Simulation summary

Q: What does HSE06 give for substitutional Mg on the Al site adjacent to substitutional Mg on the Al site in sapphire (Al2O3) (global-minimum configuration found for each charge state) (remark: the supercell may bias an open shell's anisotropy; not checked against measurements)?
A: The change in charged-state formation energy at E_F = VBM, q = -1, hydrostatic ΔV/V = -1.5% is 240 meV, the change in charged-state formation energy at E_F = VBM, q = -1, hydrostatic ΔV/V = +1.5% is -242 meV, the change in defect formation energy at -2% biaxial strain in the (001) plane for charge state -1, with the Fermi level at the VBM is 417 meV, the change in defect formation energy at +2% biaxial strain in the (001) plane for charge state -1, with the Fermi level at the VBM is -692 meV, the ΔE_form (-1% strain, uniaxial stress ∥ [100], q = -1, E_F at VBM, most stable orientation) is 58 meV and the ΔE_form (+1% strain, uniaxial stress ∥ [100], q = -1, E_F at VBM, most stable orientation) is -136 meV.

Q: What does r2SCAN+rVV10 give for adsorbed Si2H6 on bare Pd(111) (coverage 0.95 per nm², reacted: split into 2 × SiH (on Pd) and 4 × H (on Pd), 4 Si-H and 1 Si-Si bonds opened)?
A: The adsorption energy contribution from nonlocal vdW correlation is -0.57 eV.

Q: What does PBEsol give for the band of the Si-O stretch of OH bonded to Si (mixed with the bend of OH bonded to Si; motion of the slab's own bonds; 6 modes per cell) at the reacting site before the step O-H* + SiMe3(NEt2) → O-SiMe2(NEt2)* + CH4 on Q³ α-cristobalite SiO2(101) surface (4.9 SiOH nm⁻²) (simulation cell of 1.6 nm²)?
A: The average length of the bonds undergoing the stretching vibration is 1.641 Å.

Q: What does DD-r2SCAN give for substitutional Mg on the Hf site in ferroelectric orthorhombic HfO2 (spin-polarized, total moment 1 μB at charge state +1 and 0 μB at charge state 0, not the lowest-energy structure but a metastable one at charge state 0) (remark: the same atoms are lower as another defect)?
A: The E(1+/0) - E_VBM is 1.36 eV and the donor ionization energy (1+/0) is 5.51 eV.